Computed values

PBE predicts that Ga3 In3 P2 Sb4 in Cm has an average distance from P to its 4 nearest neighbors of 2.530 Å.
PBEsol gives Ga1 In3 P2 Sb2 in Amm2 an average distance from P to its 4 nearest neighbors of 2.555 Å.
PBE+D3(BJ) predicts that As1 O8 P1 Sb2 in Pm has an average distance from P to its 4 nearest neighbors of 1.555 Å.
PBE gives K2Na2Pb2P3N in Fmm2 an average distance from P to its 4 nearest neighbors of 2.782 Å.
PBE predicts that As4 Ga10 N5 P1 in Pm has an average distance from P to its 4 nearest neighbors of 2.331 Å and an average distance from N to its 4 nearest neighbors of 2.107 Å.
PBE gives In5AlN4AsP in Cm an average distance from P to its 4 nearest neighbors of 2.475 Å and an average distance from As to its 4 nearest neighbors of 2.589 Å.
PBEsol gives Al4SbPAs2 in Pm an average distance from P to its 4 nearest neighbors of 2.407 Å and an average distance from Sb to its 4 nearest neighbors of 2.619 Å.
PBEsol predicts that Na3MnCPO7 in P21/m has an average distance from P to its 4 nearest neighbors of 1.561 Å.
PBEsol gives Al3 As2 In3 P4 in Cm an average distance from P to its 4 nearest neighbors of 2.472 Å.
PBEsol predicts that GaAl3As2P2 in Pm has an average distance from P to its 4 nearest neighbors of 2.388 Å.
PBEsol gives Ga5AlP6 in Cm an average distance from P to its 4 nearest neighbors of 2.357 Å.
PBE gives As1 Br2 P1 Pd2 in P21 an average distance from P to its 4 nearest neighbors of 2.355 Å and an average distance from As to its 4 nearest neighbors of 2.500 Å.